Calculated properties

When monoclinic Mo-W-Pt-Co compound MoWPt4Co2 [C2/m] ((2,2) superlattice) is calculated with SevenNet-l3i5 (machine-learned potential), the Voigt–Reuss–Hill shear modulus is 48.90 GPa, the modulus of elasticity (Hill average) is 137.5 GPa, the νH is 0.406, the longitudinal sound velocity vl (polycrystalline) is 4.263 km/s, the isotropic aggregate VS is 1.695 km/s and the elastic Debye temperature θD is 235.2 K. We ran AM05 on CrB-type YGe [Cmcm] (remark: doubtful: it includes the strain energy of another functional's geometry) and found that its formation enthalpy is -0.95 eV/atom. When MoP [P63/mmc] is calculated with r2SCAN, the formation enthalpy is -0.65 eV/atom. When tetragonal Cr-Ru-Zn-Ga compound CrRu2ZnGa [P4/mmm] ((1,1) superlattice) is calculated with MACE-MPA-0 (machine-learned potential), the Voigt–Reuss–Hill shear modulus is 74.62 GPa, the modulus of elasticity (Hill average) is 197.1 GPa, the νH is 0.321, the longitudinal sound velocity vl (polycrystalline) is 5.472 km/s, the isotropic aggregate VS is 2.812 km/s and the elastic Debye temperature θD is 391.9 K.